Computed values

Calculations on a surface Ru atom (bonded to 2 H and 9 Ru, and to O of the adsorbate; level with the adsorbate-free surface's top heavy atom; one of 3 alike) beside reacted acetone (turned into C3H7O (with H from the slab, on Ru)) on 1 ML H(fcc)/Ru(0001) (coverage 0.99 per nm²) with r²SCAN+rVV10 (remark: other products may be lower) yield a min. Ru-H bond distance of 1.87 Å, a d_max(Ru–H) of 1.89 Å, a shortest Ru–Ru bond length of 2.61 Å, a maximum Ru–Ru bond length of 2.76 Å and a surface–adsorbate Ru–O bond length of 2.13 Å.